1. Cs2InBiBrCl5 (I4mm), -2.25% uniaxial strain along [001], other dimensions held: PBE me* 0.26 m_e
2. KCaCO3F (P-6m2), biaxially strained by -2% in the (0001) plane: PBE me* 0.61 m_e
3. Zn3SSeTe (P3m1): RPBE me* 0.10 m_e
4. GeMoN2F4 (Amm2): PBE+D2 (remark: doubtful) me* 3.96 m_e
5. CdAl4O7 (C2/c), +2.4% strain along [100], no Poisson relaxation: r2SCAN me* 0.42 m_e
6. matlockite-type CaFCl, biaxially strained by +3.6% in the (100) plane: PBE me* 0.78 m_e
7. Li3AsO4 (Pmn21): LDA me* 0.60 m_e
8. WMo3Te8 (Imm2): LDA (remark: doubtful) me* 0.45 m_e
9. WSeTe (Cm), biaxially strained by +1.6% in the (001) plane: rVV10 me* 0.56 m_e
10. α-V2O5 (Pmmn), biaxially strained by +1% in the (100) plane: RPBE me* 2.79 m_e
11. ilmenite CdTiO3 (R-3): LDA (remark: doubtful) me* 1.61 m_e
12. beta-SiC, +1.5% strain along [110], no Poisson relaxation: r2SCAN (remark: doubtful: the result may have an error that comes from the set-up or the analysis) me* 0.30 m_e [lab value: unstrained SiC (zincblende, F-43m): electron mass = 0.31 m_e]